With r2SCAN, we obtain for the (110) surface of LiGaSiO₄ (Pna2₁) (top layer Li, then O and LiO) a specific surface energy of 1.01 J/m^2.
Calculations on the (011) surface of TiFe₆Al₆ (Immm) (top layer a half-occupied layer of Fe, then 2 Al) with r2SCAN yield a specific surface energy of 2.20 J/m^2.